Simulation summary

Calculations on MgIn2Se4 (magnesium indium selenide) in No. 166 with an independent-particle absorption spectrum (r2SCAN+rVV10, shifted to HSE06's gap) yield a birefringence at 589 nm of 0.401, a refractive index at 589 nm of 2.78 and a calculated height of the onset of absorption above the band gap of 0.63 eV. With r2SCAN+rVV10, we obtain for BaCaSn in No. 62 (gap: own, wavelength: 589, thickness: 500) a birefringence at 589 nm of 0.793. Experimentally, Sb2O3 (Fd-3m) has a refractive index of 2.087 (cubic, at 589 nm, 298 K). Experimentally, Sb2O3 (valentinite, Pccn) has a size of the birefringence of 0.17 (single crystal). With an independent-particle absorption spectrum (r2SCAN, shifted to HSE06's gap), we obtain for Sb2O3 (antimony(III) oxide) in No. 227 a birefringence at 589 nm of 0.000, a refractive index at 589 nm of 2.13 and a calculated height of the onset of absorption above the band gap of 0.17 eV. Calculations on Cs3Ge2Br9 in P3m1 with an independent-particle absorption spectrum (r2SCAN+rVV10, shifted to HSE06's gap) yield a birefringence at 589 nm of 0.254, a refractive index at 589 nm of 1.46 and a calculated height of the onset of absorption above the band gap of 0.32 eV.